## InGaZnO4 (amorphous, low density, 4.75 g/cm³), Ga atom (neighbours O at 1.82, 1.83 and 1.91 Å; nearest metal Zn at 2.96 Å; 1.91 Å from the defect) with the most spin in its sphere at an O vacancy (charge +1; the missing O was bonded to 1 In, 2 Ga and 1 Zn; nearest metals Ga at 1.9 Å, Ga at 2.1 Å, In at 2.3 Å, Zn at 2.5 Å and Ga at 2.9 Å)
HSE06 on r2SCAN geometries results
remark: a learned potential made the glass; this form is never the stable one in HSE06
l = 0 component of the spin population in the atom's PAW augmentation sphere: 0.124 electrons
p-orbital spin population in the atom's PAW sphere: 0.103 electrons
spin-up minus spin-down d occupation in the atom's PAW sphere: 0.007 electrons

## non-crystalline Ga-Zn oxide of metal composition Ga:Zn = 5:1, O atom (neighbours Ga at 1.85 Å (which has 3 O), Ga at 1.85 Å (4 O), Zn at 1.94 Å (3 O); 2.44 Å from the defect) at an O vacancy (charge +1; the missing O was bonded to 3 Ga and 1 Zn; nearest metals Ga at 1.6 Å, Zn at 2.2 Å, Ga at 2.5 Å, Ga at 2.5 Å and Ga at 3.2 Å)
r²SCAN results
remark: a learned potential made the glass; this form is never the stable one in HSE06
l = 0 component of the spin population in the atom's PAW augmentation sphere: 0.009 electrons
p-orbital spin population in the atom's PAW sphere: 0.055 electrons

## amorphous In-Ga-Zn oxide (In:Ga:Zn = 5:1:3), In atom (neighbours O at 2.08, 2.15, 2.18, 2.22, 2.31 and 2.37 Å; nearest metal Zn at 3.01 Å; 2.67 Å from the defect) at interstitial H (charge 0; as H on metal; nearest metals Zn at 1.7 Å, In at 2.7 Å, In at 2.9 Å, Zn at 2.9 Å and In at 3.5 Å)
r²SCAN results
remark: a learned potential made the glass; the structure isn't a minimum in HSE06; this form is never the stable one in HSE06
l = 0 component of the spin population in the atom's PAW augmentation sphere: -0.003 electrons
p-orbital spin population in the atom's PAW sphere: -0.003 electrons
spin-up minus spin-down d occupation in the atom's PAW sphere: 0.000 electrons

## amorphous In-Ga-Zn oxide (In:Ga:Zn = 1:1:2), O atom (neighbours Zn at 2.01 Å (which has 4 O), Zn at 2.07 Å (4 O), In at 2.10 Å (4 O), In at 2.11 Å (5 O); 3.06 Å from the defect) at an O vacancy (charge +1; the missing O was bonded to 1 In and 3 Zn; nearest metals Zn at 1.9 Å, In at 1.9 Å, Zn at 2.3 Å, Zn at 2.5 Å and Zn at 3.5 Å)
r²SCAN results
remark: a learned potential made the glass; this form is never the stable one in HSE06
l = 0 component of the spin population in the atom's PAW augmentation sphere: 0.006 electrons
p-orbital spin population in the atom's PAW sphere: 0.072 electrons

## amorphous oxide with a metal composition of In:Ga:Zn = 2:3:1, In atom (neighbours O at 2.08, 2.11, 2.18, 2.18 and 2.49 Å; nearest metal Ga at 3.20 Å; 5.49 Å from the defect) at an O vacancy (charge +1; the missing O was bonded to 1 In and 2 Ga; nearest metals Ga at 1.8 Å, In at 2.1 Å, Ga at 2.6 Å, Ga at 3.4 Å and Ga at 3.7 Å)
LAK on r2SCAN geometries results
remark: a learned potential made the glass; this form is never the stable one in HSE06
l = 0 component of the spin population in the atom's PAW augmentation sphere: 0.002 electrons
p-orbital spin population in the atom's PAW sphere: 0.001 electrons
spin-up minus spin-down d occupation in the atom's PAW sphere: 0.000 electrons

## non-crystalline In-Zn oxide of metal composition In:Zn = 1:3, O atom (neighbours Zn at 1.91 Å (which has 4 O), Zn at 1.92 Å (3 O), Zn at 2.12 Å (5 O), Zn at 2.15 Å (5 O); 3.43 Å from the defect) at an O vacancy (charge +1; the missing O was bonded to 1 In and 3 Zn; nearest metals Zn at 1.9 Å, Zn at 2.0 Å, Zn at 2.4 Å, In at 2.6 Å and Zn at 3.1 Å)
HSE06 on r2SCAN geometries results
remark: a learned potential made the glass; it may ionize in a larger cell; this form is never the stable one in HSE06
l = 0 component of the spin population in the atom's PAW augmentation sphere: 0.003 electrons
p-orbital spin population in the atom's PAW sphere: 0.028 electrons

## non-crystalline Ga-Zn oxide of metal composition Ga:Zn = 1:5, H atom (neighbours Ga at 1.60 Å (which has 3 O), Zn at 2.14 Å (4 O), Zn at 2.25 Å (3 O); nearest O at 2.59 and 2.68 Å) at an O vacancy holding one H (charge 0; as H on metal; the missing O was bonded to 1 Ga and 3 Zn; nearest metals Ga at 1.7 Å, Zn at 2.2 Å, Zn at 2.3 Å, Zn at 2.7 Å and Zn at 3.3 Å)
r²SCAN results
remark: a learned potential made the glass; it may ionize in a larger cell; this form is never the stable one in HSE06
l = 0 component of the spin population in the atom's PAW augmentation sphere: 0.003 electrons

## amorphous oxide with a metal composition of In:Ga:Zn = 10:1:1, In atom (neighbours O at 2.11, 2.14, 2.25, 2.34, 2.38 and 2.41 Å; nearest metal Ga at 3.17 Å; 5.49 Å from the defect) at an O vacancy (charge +1; the missing O was bonded to 3 In and 1 Zn; nearest metals In at 2.2 Å, In at 2.2 Å, Zn at 2.7 Å, In at 2.8 Å and Zn at 3.7 Å)
LAK on r2SCAN geometries results
remark: a learned potential made the glass; this form is never the stable one in HSE06
l = 0 component of the spin population in the atom's PAW augmentation sphere: 0.002 electrons
p-orbital spin population in the atom's PAW sphere: 0.000 electrons
spin-up minus spin-down d occupation in the atom's PAW sphere: 0.000 electrons

## non-crystalline Ga-Zn oxide of metal composition Ga:Zn = 1:1, Ga atom (neighbours O at 1.83, 1.83, 1.85 and 1.87 Å; nearest metal Ga at 2.77 Å; 4.59 Å from the defect) at an O vacancy (charge +1; the missing O was bonded to 2 Ga and 1 Zn; nearest metals Ga at 1.8 Å, Zn at 2.0 Å, Ga at 2.7 Å, Ga at 3.5 Å and Ga at 3.6 Å)
HSE06 on r2SCAN geometries results
remark: a learned potential made the glass; this form is never the stable one in HSE06
l = 0 component of the spin population in the atom's PAW augmentation sphere: 0.001 electrons
p-orbital spin population in the atom's PAW sphere: 0.001 electrons
spin-up minus spin-down d occupation in the atom's PAW sphere: 0.000 electrons

## non-crystalline In-Ga oxide of metal composition In:Ga = 1:1, O atom (neighbours Ga at 1.87 Å (which has 4 O), Ga at 1.97 Å (5 O), In at 2.11 Å (3 O); 3.3 Å from the defect) at an O vacancy holding one H (charge 0; as H on metal; the missing O was bonded to 3 Ga; nearest metals Ga at 1.8 Å, In at 2.0 Å, Ga at 2.7 Å, Ga at 3.3 Å and Ga at 3.4 Å)
HSE06 on r2SCAN geometries results
remark: a learned potential made the glass; this form is never the stable one in HSE06
l = 0 component of the spin population in the atom's PAW augmentation sphere: 0.003 electrons
p-orbital spin population in the atom's PAW sphere: 0.053 electrons

## amorphous oxide with a metal composition of In:Ga:Zn = 1:3:6, O atom (neighbours Zn at 1.93 Å (which has 3 O), Zn at 1.97 Å (4 O), Zn at 2.02 Å (4 O), Zn at 2.16 Å (4 O); 5.0 Å from the defect) at an O vacancy holding one H (charge 0; as H on metal; the missing O was bonded to 1 Ga and 3 Zn; nearest metals Ga at 1.8 Å, Zn at 2.0 Å, Zn at 2.0 Å, Zn at 2.6 Å and In at 3.3 Å)
r²SCAN results
remark: a learned potential made the glass; this form is never the stable one in HSE06
l = 0 component of the spin population in the atom's PAW augmentation sphere: 0.007 electrons
p-orbital spin population in the atom's PAW sphere: 0.062 electrons

## amorphous oxide with a metal composition of In:Ga:Zn = 1:1:4, In atom (neighbours O at 2.11, 2.11, 2.12, 2.14 and 2.17 Å; nearest metal In at 3.15 Å; 3.03 Å from the defect) at an O vacancy (charge +1; the missing O was bonded to 1 In and 2 Zn; nearest metals Zn at 1.8 Å, In at 1.9 Å, Zn at 1.9 Å, Zn at 2.9 Å and In at 3.0 Å)
HSE06 on r2SCAN geometries results
remark: a learned potential made the glass; this form is never the stable one in HSE06
l = 0 component of the spin population in the atom's PAW augmentation sphere: -0.001 electrons
p-orbital spin population in the atom's PAW sphere: -0.001 electrons
spin-up minus spin-down d occupation in the atom's PAW sphere: 0.000 electrons